Ca2NiPtGa (Imm2) (at 1.5 GPa) was studied in r2SCAN (remark: without LO-TO splitting), where its highest-frequency Γ mode without LO–TO splitting equals 238 cm⁻¹.

Within PBEsol, GaAlN2 (R3m) (+1% biaxial strain in the (0001) plane) (remark: without LO-TO splitting) is found to have a highest-frequency Γ mode without LO–TO splitting of 700 cm⁻¹.